First-principles data

Calculations on tetragonal LaVO4 (space group I41/amd) with revTPSS (remark: doubtful: it includes the strain energy of another functional's geometry) yield a heat of formation of -2.96 eV atom⁻¹.

With LDA, we obtain for AlF₆Sr (space group Fm3̄m) a volume per atom of 17.7 Å³/atom.

Calculations on MgHgSn2As3P (space group P1) (+2.25% biaxial strain in the (001) plane, other dimensions held) with r²SCAN (remark: without LO-TO splitting) yield a highest phonon wavenumber at q = 0 (without LO–TO splitting) of 316 cm⁻¹.

Calculations on WNbRuNi (space group P-1) with PET-OMat-S (machine-learned potential) yield a max. Γ phonon freq. (computed cell) of 250.8 cm⁻¹.